Computed values

## Sc6GaN7 in I4/mmm
HSE results
calculated energy band gap: 1.04 eV

## Cu3In in Pm-3m
LDA results
ΔHf: 0.03 eV per atom

## KNaLiP in R3m
PBEsol+D3(BJ) results
remark: doubtful: it includes the strain energy of another functional's geometry
ΔHf: -0.40 eV per atom

## Ag2HgSnS3Se in Cm
r2SCAN0 results
calculated energy band gap: 1.74 eV